amorphous SiO2 with 4.1 F per nm², ligand transfer F* + Si(CH3)4 → CH3* + SiF(CH3)3, which hands CH3 to a top Si atom (originally bonded to 3 O and 1 F), 1.45 nm² cell | transition-state theory on rev-vdW-DF2//r2SCAN+rVV10 (remark: r2SCAN+rVV10 missed its lab check on barriers; one patch of a glass that a learned potential made) | log10 of the rate constant (s⁻¹) from the adsorbed state at 150 °C -17.7 | log10 of the rate constant (s⁻¹) from the adsorbed state at 250 °C -12.0 | log10 of the rate constant (s⁻¹) from the adsorbed state at 350 °C -8.2